{"compound": "halite-structure MgO with 4 B and 2 vacancies on the Mg sublattice per 16 formula units", "system": "lowest-energy configuration in the search, zero-stress geometry, symmetry Cm", "method": "r²SCAN+rVV10", "remark": "not checked against measurements; the rock-salt cell is partly reconstructed", "effective coordination number of B": 3, "maximum displacement of boron atoms from their ideal sites [Å]": 1.00, "maximum displacement of oxygen atoms from their ideal sites [Å]": 0.57}